Relaxed structures from a DFT study of SiF4 adsorbed on Si-terminated tetragonal WSi2(112) precovered with 14.5 Si per nm²

They can include metastable forms and reference structures, such as a clean host or a free molecule. Learned potentials proposed many of the starting structures, and made any amorphous part.

A slab (F4Si79W24), relaxed in rev-vdW-DF2 with the first 48 atoms held:
107
Lattice="12.8777 0 0 -3.2607 9.6582 0 0 0 27.5" pbc="T T F"
Si 3.079 3.092 6
Si 9.518 3.092 6
Si -0.154 6.311 6
Si 6.285 6.311 6
Si 3.051 9.531 6
Si 9.49 9.531 6
Si 5.51 2.3 6.67
Si 11.949 2.3 6.67
Si 2.276 5.519 6.67
Si 8.715 5.519 6.67
Si -0.957 8.739 6.67
Si 5.482 8.739 6.67
W 1.479 1.485 7.322
W 7.918 1.485 7.322
W 4.685 4.705 7.322
W 11.124 4.705 7.322
W 1.451 7.924 7.322
W 7.89 7.924 7.322
Si 3.887 0.671 7.973
Si 10.326 0.671 7.973
Si 0.654 3.89 7.973
Si 7.093 3.89 7.973
Si 3.86 7.109 7.973
Si 10.299 7.109 7.973
Si 3.085 3.098 8.643
Si 9.524 3.098 8.643
Si -0.148 6.317 8.643
Si 6.29 6.317 8.643
Si 3.057 9.537 8.643
Si 9.496 9.537 8.643
W 5.493 2.283 9.294
W 11.932 2.283 9.294
W 2.26 5.503 9.294
W 8.699 5.503 9.294
W -0.973 8.722 9.294
W 5.465 8.722 9.294
Si 1.462 1.468 9.946
Si 7.901 1.468 9.946
Si 4.668 4.688 9.946
Si 11.107 4.688 9.946
Si 1.435 7.907 9.946
Si 7.874 7.907 9.946
Si 3.893 0.676 10.616
Si 10.332 0.676 10.616
Si 0.66 3.896 10.616
Si 7.099 3.896 10.616
Si 3.866 7.115 10.616
Si 10.304 7.115 10.616
W 3.084 3.093 11.334
W 9.518 3.091 11.271
W -0.171 6.319 11.287
W 6.291 6.316 11.325
W 3.049 9.517 11.283
W 9.492 9.533 11.255
Si 5.502 2.265 11.88
Si 11.921 2.29 11.909
Si 2.257 5.497 11.934
Si 8.709 5.513 11.897
Si -1.01 8.722 11.917
Si 5.471 8.717 11.906
Si 1.453 1.466 12.621
Si 4.665 4.693 12.647
Si 7.941 8.004 12.55
Si 7.93 1.46 12.66
Si 11.097 4.703 12.666
Si 1.421 7.937 12.669
W 3.904 0.692 13.229
W 10.352 0.696 13.244
W 0.638 3.918 13.234
W 7.119 3.866 13.175
W 3.844 7.127 13.27
W 10.289 7.124 13.328
Si -0.242 6.333 13.842
Si 9.536 3.122 13.859
Si 6.286 6.206 13.913
Si 3.031 9.538 13.884
Si 2.957 2.979 13.982
Si -0.493 1.84 14.411
Si 5.446 2.476 14.462
Si 8.654 5.477 14.49
Si 5.391 9.012 14.478
Si -1.234 9.08 14.513
Si 1.978 5.919 14.555
Si 8.615 8.631 14.863
Si -0.617 4.069 15.613
Si 4.684 6.091 15.674
Si 4.602 0.375 15.78
Si 9.556 1.472 15.794
Si 7.655 3.215 15.775
Si 10.737 5.997 15.804
Si 3.287 8.067 16.038
Si 3.869 3.865 16.056
Si 7.056 7.159 16.09
Si 0.128 0.528 16.302
Si 1.587 4.55 16.558
Si -0.663 7.575 16.81
Si 2.373 0.175 16.927
Si 5.561 2.342 16.919
Si 8.544 5.331 16.899
Si 5.433 8.947 16.875
Si 11.503 2.257 17.034
Si 1.537 6.81 17.075
F 4.995 5.632 18.979
F 6.99 6.87 20.036
F 6.89 4.293 20.092
Si 6.045 5.618 20.157
F 5.273 5.678 21.526

A slab (F4Si79W24), relaxed in rev-vdW-DF2 with the first 48 atoms held:
107
Lattice="12.8777 0 0 -3.2607 9.6582 0 0 0 27.5" pbc="T T F"
Si 3.079 3.092 6
Si 9.518 3.092 6
Si -0.154 6.311 6
Si 6.285 6.311 6
Si 3.051 9.531 6
Si 9.49 9.531 6
Si 5.51 2.3 6.67
Si 11.949 2.3 6.67
Si 2.276 5.519 6.67
Si 8.715 5.519 6.67
Si -0.957 8.739 6.67
Si 5.482 8.739 6.67
W 1.479 1.485 7.322
W 7.918 1.485 7.322
W 4.685 4.705 7.322
W 11.124 4.705 7.322
W 1.451 7.924 7.322
W 7.89 7.924 7.322
Si 3.887 0.671 7.973
Si 10.326 0.671 7.973
Si 0.654 3.89 7.973
Si 7.093 3.89 7.973
Si 3.86 7.109 7.973
Si 10.299 7.109 7.973
Si 3.085 3.098 8.643
Si 9.524 3.098 8.643
Si -0.148 6.317 8.643
Si 6.29 6.317 8.643
Si 3.057 9.537 8.643
Si 9.496 9.537 8.643
W 5.493 2.283 9.294
W 11.932 2.283 9.294
W 2.26 5.503 9.294
W 8.699 5.503 9.294
W -0.973 8.722 9.294
W 5.465 8.722 9.294
Si 1.462 1.468 9.946
Si 7.901 1.468 9.946
Si 4.668 4.688 9.946
Si 11.107 4.688 9.946
Si 1.435 7.907 9.946
Si 7.874 7.907 9.946
Si 3.893 0.676 10.616
Si 10.332 0.676 10.616
Si 0.66 3.896 10.616
Si 7.099 3.896 10.616
Si 3.866 7.115 10.616
Si 10.304 7.115 10.616
W 9.487 9.532 11.236
W 3.085 3.093 11.331
W 9.516 3.084 11.258
W -0.157 6.323 11.274
W 6.281 6.318 11.335
W 3.045 9.515 11.305
Si 5.512 2.258 11.896
Si 11.926 2.279 11.915
Si 2.258 5.501 11.918
Si 8.715 5.508 11.891
Si -1.03 8.748 11.934
Si 5.47 8.713 11.921
Si 1.438 1.463 12.596
Si 4.695 4.712 12.626
Si 11.102 4.68 12.647
Si 7.953 7.995 12.567
Si 7.927 1.46 12.684
Si 1.423 7.932 12.678
W 10.364 0.702 13.232
W 0.648 3.911 13.2
W 7.142 3.873 13.188
W 10.321 7.097 13.246
W 3.871 0.709 13.255
W 3.835 7.116 13.32
Si 9.564 3.118 13.85
Si -0.205 6.252 13.812
Si 6.338 6.227 13.947
Si 3.015 9.518 13.933
Si 2.972 3.073 13.976
Si -0.502 1.838 14.466
Si 5.435 2.581 14.483
Si 8.746 5.498 14.487
Si -0.829 8.562 14.532
Si 5.385 9.057 14.488
Si 2.063 5.71 14.582
Si 8.838 8.757 14.771
Si 2.679 1.245 15.596
Si -0.477 4.118 15.655
Si 4.78 6.009 15.715
Si 9.668 1.468 15.801
Si 7.777 3.296 15.79
Si -2.034 6.093 15.84
Si 4.931 0.45 15.972
Si 7.206 7.252 16.036
Si 3.439 7.93 16.064
Si 3.806 3.845 16.173
Si 0.47 0.533 16.307
Si 1.589 4.712 16.824
Si 1.327 7.004 16.752
Si 5.697 2.512 16.947
Si 8.651 5.398 16.909
Si -0.861 8.038 16.887
Si 5.535 8.956 16.885
Si 11.701 2.215 16.984
F 2.652 1.632 19.023
F 1.275 9.574 19.45
Si 3.291 0.651 20.08
F -1.037 9.255 20.55
F 3.772 1.491 21.322

A slab (F4Si79W24), relaxed in rev-vdW-DF2 with the first 48 atoms held:
107
Lattice="12.8777 0 0 -3.2607 9.6582 0 0 0 27.5" pbc="T T F"
Si 3.079 3.092 6
Si 9.518 3.092 6
Si -0.154 6.311 6
Si 6.285 6.311 6
Si 3.051 9.531 6
Si 9.49 9.531 6
Si 5.51 2.3 6.67
Si 11.949 2.3 6.67
Si 2.276 5.519 6.67
Si 8.715 5.519 6.67
Si -0.957 8.739 6.67
Si 5.482 8.739 6.67
W 1.479 1.485 7.322
W 7.918 1.485 7.322
W 4.685 4.705 7.322
W 11.124 4.705 7.322
W 1.451 7.924 7.322
W 7.89 7.924 7.322
Si 3.887 0.671 7.973
Si 10.326 0.671 7.973
Si 0.654 3.89 7.973
Si 7.093 3.89 7.973
Si 3.86 7.109 7.973
Si 10.299 7.109 7.973
Si 3.085 3.098 8.643
Si 9.524 3.098 8.643
Si -0.148 6.317 8.643
Si 6.29 6.317 8.643
Si 3.057 9.537 8.643
Si 9.496 9.537 8.643
W 5.493 2.283 9.294
W 11.932 2.283 9.294
W 2.26 5.503 9.294
W 8.699 5.503 9.294
W -0.973 8.722 9.294
W 5.465 8.722 9.294
Si 1.462 1.468 9.946
Si 7.901 1.468 9.946
Si 4.668 4.688 9.946
Si 11.107 4.688 9.946
Si 1.435 7.907 9.946
Si 7.874 7.907 9.946
Si 3.893 0.676 10.616
Si 10.332 0.676 10.616
Si 0.66 3.896 10.616
Si 7.099 3.896 10.616
Si 3.866 7.115 10.616
Si 10.304 7.115 10.616
W 3.084 3.093 11.333
W 9.518 3.091 11.271
W -0.171 6.319 11.287
W 6.29 6.316 11.325
W 3.049 9.517 11.284
W 9.492 9.533 11.255
Si 5.502 2.265 11.88
Si 11.921 2.29 11.909
Si 2.257 5.498 11.933
Si 8.709 5.513 11.897
Si -1.009 8.723 11.917
Si 5.471 8.717 11.906
Si 1.453 1.466 12.621
Si 4.665 4.693 12.647
Si 7.941 8.004 12.55
Si 7.93 1.46 12.661
Si 11.097 4.703 12.666
Si 1.421 7.937 12.67
W 3.904 0.692 13.23
W 10.352 0.696 13.244
W 0.638 3.918 13.234
W 7.119 3.866 13.175
W 3.844 7.127 13.272
W 10.289 7.124 13.327
Si -0.242 6.334 13.843
Si 9.536 3.121 13.859
Si 6.285 6.205 13.916
Si 3.031 9.539 13.884
Si 2.957 2.98 13.981
Si -0.494 1.842 14.411
Si 5.443 2.479 14.461
Si 8.656 5.475 14.488
Si 5.393 9.011 14.478
Si -1.235 9.081 14.514
Si 1.979 5.917 14.556
Si 8.613 8.63 14.863
Si -0.616 4.071 15.613
Si 4.685 6.093 15.681
Si 4.603 0.378 15.78
Si 9.556 1.473 15.795
Si 7.653 3.216 15.773
Si 10.736 5.997 15.804
Si 3.285 8.073 16.038
Si 3.866 3.866 16.057
Si 7.055 7.161 16.096
Si 0.13 0.527 16.298
Si 1.584 4.553 16.561
Si -0.667 7.577 16.81
Si 2.374 0.177 16.929
Si 5.558 2.346 16.918
Si 8.541 5.337 16.897
Si 5.433 8.951 16.875
Si 11.506 2.257 17.03
Si 1.534 6.814 17.071
F 8.528 2.26 19.136
F 7.027 4.17 20.006
Si 8.33 3.329 20.279
F 9.583 4.278 20.345
F 8.178 2.578 21.654

A slab (F4Si79W24), relaxed in rev-vdW-DF2 with the first 48 atoms held:
107
Lattice="12.8777 0 0 -3.2607 9.6582 0 0 0 27.5" pbc="T T F"
Si 3.079 3.092 6
Si 9.518 3.092 6
Si -0.154 6.311 6
Si 6.285 6.311 6
Si 3.051 9.531 6
Si 9.49 9.531 6
Si 5.51 2.3 6.67
Si 11.949 2.3 6.67
Si 2.276 5.519 6.67
Si 8.715 5.519 6.67
Si -0.957 8.739 6.67
Si 5.482 8.739 6.67
W 1.479 1.485 7.322
W 7.918 1.485 7.322
W 4.685 4.705 7.322
W 11.124 4.705 7.322
W 1.451 7.924 7.322
W 7.89 7.924 7.322
Si 3.887 0.671 7.973
Si 10.326 0.671 7.973
Si 0.654 3.89 7.973
Si 7.093 3.89 7.973
Si 3.86 7.109 7.973
Si 10.299 7.109 7.973
Si 3.085 3.098 8.643
Si 9.524 3.098 8.643
Si -0.148 6.317 8.643
Si 6.29 6.317 8.643
Si 3.057 9.537 8.643
Si 9.496 9.537 8.643
W 5.493 2.283 9.294
W 11.932 2.283 9.294
W 2.26 5.503 9.294
W 8.699 5.503 9.294
W -0.973 8.722 9.294
W 5.465 8.722 9.294
Si 1.462 1.468 9.946
Si 7.901 1.468 9.946
Si 4.668 4.688 9.946
Si 11.107 4.688 9.946
Si 1.435 7.907 9.946
Si 7.874 7.907 9.946
Si 3.893 0.676 10.616
Si 10.332 0.676 10.616
Si 0.66 3.896 10.616
Si 7.099 3.896 10.616
Si 3.866 7.115 10.616
Si 10.304 7.115 10.616
W 9.487 9.532 11.236
W 3.085 3.093 11.331
W 9.516 3.084 11.258
W -0.157 6.323 11.274
W 6.281 6.318 11.335
W 3.044 9.515 11.305
Si 5.512 2.258 11.896
Si 11.925 2.279 11.915
Si 2.258 5.501 11.918
Si 8.715 5.508 11.891
Si -1.03 8.748 11.933
Si 5.47 8.713 11.921
Si 1.438 1.463 12.596
Si 4.695 4.712 12.626
Si 11.102 4.68 12.647
Si 7.953 7.995 12.567
Si 7.927 1.46 12.684
Si 1.423 7.931 12.678
W 10.364 0.702 13.232
W 0.648 3.91 13.201
W 7.142 3.874 13.188
W 10.321 7.097 13.246
W 3.871 0.709 13.255
W 3.835 7.116 13.32
Si 9.565 3.118 13.85
Si -0.205 6.252 13.812
Si 6.337 6.226 13.947
Si 3.015 9.518 13.932
Si 2.972 3.073 13.976
Si -0.501 1.837 14.467
Si 5.435 2.582 14.484
Si 8.746 5.498 14.487
Si -0.828 8.562 14.531
Si 5.385 9.057 14.488
Si 2.063 5.71 14.582
Si 8.839 8.757 14.771
Si 2.681 1.245 15.597
Si -0.477 4.118 15.654
Si 4.78 6.009 15.715
Si 9.669 1.468 15.801
Si 7.778 3.296 15.79
Si -2.034 6.093 15.84
Si 4.933 0.451 15.971
Si 7.206 7.252 16.036
Si 3.438 7.931 16.065
Si 3.807 3.845 16.173
Si 0.471 0.533 16.308
Si 1.589 4.711 16.825
Si 1.326 7.003 16.751
Si 5.698 2.513 16.948
Si 8.652 5.398 16.908
Si -0.861 8.038 16.886
Si 5.535 8.957 16.885
Si 11.702 2.215 16.985
F 2.715 1.576 19.045
F 1.346 9.515 19.433
Si 3.373 0.592 20.086
F -0.946 9.193 20.57
F 3.877 1.427 21.321

A slab (F4Si79W24), relaxed in rev-vdW-DF2 with the first 48 atoms held:
107
Lattice="12.8777 0 0 -3.2607 9.6582 0 0 0 27.5" pbc="T T F"
Si 3.079 3.092 6
Si 9.518 3.092 6
Si -0.154 6.311 6
Si 6.285 6.311 6
Si 3.051 9.531 6
Si 9.49 9.531 6
Si 5.51 2.3 6.67
Si 11.949 2.3 6.67
Si 2.276 5.519 6.67
Si 8.715 5.519 6.67
Si -0.957 8.739 6.67
Si 5.482 8.739 6.67
W 1.479 1.485 7.322
W 7.918 1.485 7.322
W 4.685 4.705 7.322
W 11.124 4.705 7.322
W 1.451 7.924 7.322
W 7.89 7.924 7.322
Si 3.887 0.671 7.973
Si 10.326 0.671 7.973
Si 0.654 3.89 7.973
Si 7.093 3.89 7.973
Si 3.86 7.109 7.973
Si 10.299 7.109 7.973
Si 3.085 3.098 8.643
Si 9.524 3.098 8.643
Si -0.148 6.317 8.643
Si 6.29 6.317 8.643
Si 3.057 9.537 8.643
Si 9.496 9.537 8.643
W 5.493 2.283 9.294
W 11.932 2.283 9.294
W 2.26 5.503 9.294
W 8.699 5.503 9.294
W -0.973 8.722 9.294
W 5.465 8.722 9.294
Si 1.462 1.468 9.946
Si 7.901 1.468 9.946
Si 4.668 4.688 9.946
Si 11.107 4.688 9.946
Si 1.435 7.907 9.946
Si 7.874 7.907 9.946
Si 3.893 0.676 10.616
Si 10.332 0.676 10.616
Si 0.66 3.896 10.616
Si 7.099 3.896 10.616
Si 3.866 7.115 10.616
Si 10.304 7.115 10.616
W 3.084 3.093 11.333
W 9.518 3.091 11.271
W -0.171 6.319 11.287
W 6.29 6.316 11.325
W 3.049 9.517 11.284
W 9.492 9.533 11.255
Si 5.502 2.265 11.88
Si 11.921 2.29 11.909
Si 2.258 5.498 11.933
Si 8.709 5.513 11.896
Si -1.009 8.723 11.917
Si 5.471 8.717 11.906
Si 1.453 1.466 12.621
Si 4.665 4.692 12.646
Si 7.941 8.004 12.55
Si 7.93 1.46 12.66
Si 11.097 4.703 12.665
Si 1.421 7.937 12.67
W 3.904 0.692 13.23
W 10.352 0.696 13.244
W 0.638 3.918 13.234
W 7.119 3.866 13.175
W 3.844 7.127 13.272
W 10.289 7.124 13.327
Si -0.242 6.334 13.843
Si 9.536 3.121 13.859
Si 6.286 6.205 13.916
Si 3.031 9.539 13.884
Si 2.957 2.98 13.981
Si -0.494 1.841 14.412
Si 5.443 2.48 14.461
Si 8.657 5.475 14.488
Si 5.393 9.01 14.478
Si -1.234 9.08 14.513
Si 1.979 5.916 14.555
Si 8.614 8.63 14.862
Si -0.616 4.071 15.613
Si 4.685 6.093 15.68
Si 4.603 0.378 15.78
Si 9.556 1.473 15.794
Si 7.654 3.216 15.773
Si 10.736 5.998 15.804
Si 3.286 8.073 16.038
Si 3.866 3.866 16.058
Si 7.055 7.162 16.095
Si 0.129 0.527 16.299
Si 1.584 4.554 16.562
Si -0.668 7.577 16.812
Si 2.374 0.178 16.927
Si 5.559 2.346 16.918
Si 8.541 5.337 16.896
Si 5.432 8.952 16.875
Si 11.506 2.258 17.031
Si 1.533 6.815 17.071
F 8.536 2.264 19.137
F 7.064 4.183 20.03
Si 8.371 3.341 20.277
F 9.628 4.286 20.306
F 8.251 2.6 21.661
